DFT results

[LDA] Ba-site-substituted BaTiO3 in the perovskite structure (6 Ca per 8 f.u.), one quasi-random cell, stress-free, space group P42mc, pseudocubic axes a ≤ b ≤ c, single domain at 0 K and fixed strain (remark: the same calculation in r2SCAN+rVV10 missed its lab check; the perovskite cell's tilts and polarity may come from its cation order; the cell is polar, so this may be a frozen ferroelectric's response): effective k value along b over ±1 MV/cm = 139, field-induced polarization along b at 1 MV/cm = 12.21 μC/cm2, stored energy density U under an electric field of 1 MV/cm along b = 5.47 J/cm³
[PBEsol] TiO2 in the rutile structure with Al on 2 of the Ti sites and 1 O site left vacant in 8 formula units, lowest arrangement found, (100) film at -2% biaxial strain, space group P1, the ideal rutile cell's axes, single domain at 0 K and fixed strain (remark: the same calculation in r2SCAN+rVV10 missed its lab check; undoped rutile TiO2 comes out much too soft): large-signal ε_r (E ⊥ film plane, ±1 MV/cm) = 30.8, induced out-of-plane polarisation at a field of 1 MV/cm, in the stiffer sense = 2.56 μC/cm2, dielectric energy storage density under 1 MV/cm perpendicular to the film for the stiffer field sign = 1.26 J/cm³